DFT results

We ran HSE on LiH2PO4 (Pna21) and found that its calculated Eg is 7.55 eV.